At the r2SCANh level, orthorhombic Be1 Cd1 S2 (Pna21) shows a static dielectric constant κ of 8.6. At the r2SCAN+rVV10 level, triclinic Co1 F1 O4 S1 (P-1) shows a site magnetic moment (max.) of 2.97 μB, a saturation magnetisation μ_0M_s of 0.00 T and an energy gain of the FM state over the most stable alternative spin configuration of -80 meV per magnetic atom. At the AMSET without the carriers' screening of phonons (r2SCAN's bands fitted to HSE06's, with spin-orbit coupling) level, orthorhombic Cu1 Ga1 S1 Te1 (I212121) (temperature: 600, bands: hse06, carriers: holes, doping: 19) shows a hole mobility at 600 K (AMSET) of 61 cm² V⁻¹ s⁻¹, a hole drift mobility along the second-best axis at T = 600 K from AMSET of 67 cm² V⁻¹ s⁻¹, a relative contribution of polar optical phonons to hole scattering in the pure crystal at 600 K of 95 %, an intrinsic hole–polar-phonon scattering rate at 600 K of 49.6 per ps, a μp from AMSET at 600 K and 10¹⁹ holes/cm³ of 41 cm² V⁻¹ s⁻¹ and an AMSET electrical conductivity at 600 K for a hole concentration of 10¹⁹ cm⁻³ of 66 S/cm. At the AMSET without the carriers' screening of phonons (r2SCAN's bands fitted to HSE06's, with spin-orbit coupling) level, monoclinic rubidium ditungstate (P21/c) shows a μe (AMSET, 900 K) of 1 cm² V⁻¹ s⁻¹, an n-type PF_max at 900 K calculated with AMSET of 2.7 μW/(cm K²), a thermoelectric power from AMSET for 10¹⁹ electrons/cm³ at 900 K of -508 μV K⁻¹, a peak dimensionless figure of merit for electron carriers at 900 K with an assumed phonon thermal conductivity κph of 0.20, an electron drift mobility along the second-best axis at T = 900 K from AMSET of 1 cm² V⁻¹ s⁻¹ and an electron POP scattering rate at 900 K (undoped crystal) of 1054.0 per ps.